Computed values

Q: What does HSE06 hybrid DFT give for MgHfTiO5 in Cmc21 (remark: doubtful: it includes the strain energy of another functional's geometry)?
A: The energy of mixing from MgTi2O5 and MgHf2O5 in the Cmcm structure is 11.95 meV/atom.